Computed values

ordered Si$_{0.5}$Ge$_{0.25}$Sn$_{0.25}$ (11$\bar{2}$0) surface in R3m, 4.1 Å film with H-terminated surfaces / PBEsol / surface energy γ relative to the bulk crystal and gas-phase H$_{2}$ 0.224 J/m²
ordered Zr$_{0.25}$Ti$_{0.75}$O$_{2}$ in C222, point defect Hf$_{Ti}$ (site 1 of 2), sublattice concentration 1/9 / PBE (remark: doubtful) / substitution energy -1.39 eV
CsAgCl$_{2}$ in P4/mmm / PW91 (remark: doubtful: it includes the strain energy of another functional's geometry) / mixing energy relative to CsCl and AgCl in the Fm$\bar{3}$m structure 250.9 meV per atom
KCdSb in P4/nmm / vdW-DF-cx / calculated occupied-unoccupied gap 0.000 eV